First-principles data

With PW91, we obtain for the neutral N vacancy (site 2 of 2) in β-Si3N4 (periodic cell with 28 atoms) a net spin moment of the cell of 1 μB and a largest spin moment on one atom of 0.203 μB. Calculations on a C atom occupying a N lattice site (next to 1 Si) in ZnSiN2 (R3m) (doped with 12.5% carbon, biaxially strained by -1.2% in the ordered crystal's own (0001) plane) with PBEsol (remark: doubtful) yield a net spin moment of the cell of 0.312 μB and a largest spin moment on one atom of 0.080 μB. Calculations on a neutral Si interstitial in diamond cubic Si (Fd-3m) (32-atom cell) with PBEsol yield a net spin moment of the cell of 0.019 μB and a largest spin moment on one atom of 0.001 μB. Calculations on the neutral Zn vacancy (site 8 of 8) in ZnS (P3m1) (periodic cell with 48 atoms) with PBE (remark: doubtful: the moment doesn't fit the electron count, so bands are partly filled on this k-mesh) yield a net spin moment of the cell of 0.876 μB and a largest spin moment on one atom of 0.095 μB. With PBEsol, we obtain for the neutral H interstitial in wurtzite MgTe (periodic cell with 36 atoms) a net spin moment of the cell of 1 μB and a largest spin moment on one atom of 0.228 μB. With PBE, we obtain for a Si atom occupying a P lattice site in high-temperature tetragonal NbPO5 (substituted fraction x = 1/4) (remark: doubtful) a net spin moment of the cell of 0.000 μB and a largest spin moment on one atom of 0.000 μB. Calculations on a Nb atom occupying a W lattice site in a sheet of Cu2WP2Cl2 (substituted fraction x = 1/4) with r²SCAN+rVV10 yield a net spin moment of the cell of 1 μB and a largest spin moment on one atom of 0.173 μB. Calculations on N substituting for O in α-Al2O3 (R-3c) (1 in 24) with r2SCAN yield a net spin moment of the cell of 1 μB and a largest spin moment on one atom of 0.593 μB.